According to r²SCAN, a neutral vacant strontium site (VSr) (site 1 of 2) in Sr8Sb5Te [I-4] (28-site supercell) has an average DOS within approximately ±0.4 eV of the Fermi level of 0.650 states/eV per atom. According to TM, a neutral Al-on-Sc antisite in ScTiAl6 [P4/mmm] (32-atom cell) has an average DOS within approximately ±0.4 eV of the Fermi level of 0.437 states/eV per atom. According to OFR2, CaSr3Ni [Fmm2] has an average DOS within approximately ±0.4 eV of the Fermi level of 0.718 states/eV per atom. According to HSE, Zr2Ti3V3N4 [Pm] has an average DOS within approximately ±0.4 eV of the Fermi level of 0.382 states/eV per atom. According to SCAN+rVV10, a tungsten-on-hafnium substitution (WHf) in ordered Hf0.5Ti0.5Ga [P4/mmm] (substitution level 1/8) has an average DOS within approximately ±0.4 eV of the Fermi level of 0.566 states/eV per atom. At the GGA-PBEsol level, MgIrPtZn [F-43m] shows an average DOS within approximately ±0.4 eV of the Fermi level of 0.295 states/eV per atom. At the optB88-vdW level, RuAg6Pd2 [Immm] shows an average DOS within approximately ±0.4 eV of the Fermi level of 0.695 states/eV per atom, a DOS spin polarization near EF of -42.14 % and a maximum site-projected spin moment of 1.405 μ_B. According to HSE, HfNbNi2Si4 [P4mm] has an average DOS within approximately ±0.4 eV of the Fermi level of 0.231 states/eV per atom and a DOS spin polarization near EF of 6.27 %.